Computed values

| formula | system | method | remark | mean Si–Ga distance over 4 neighbors of the defect Si atom in a 64-site cell with one k-point [Å] |
|---|---|---|---|---|
| zincblende GaAs | nearest-neighbor Ga(As)–Si(As) pair, q = -1, point group Cs | HSE06 at r2SCAN's lattice | the structure may be metastable in r2SCAN | 2.404 |